r2SCAN meta-GGA gives Pd₃CrSr₂As₄ (P-4m2) a states at the Fermi level per eV per atom of its element (Sr 4d) of 0.25, a states at the Fermi level per eV per atom of its element (Cr 3d) of 1.01, a states at the Fermi level per eV per atom of its element (Pd 4d) of 0.38, a states at the Fermi level per eV per atom of its element (As 4s) of 0.040 and a states at the Fermi level per eV per atom of its element (As 4p) of 0.47.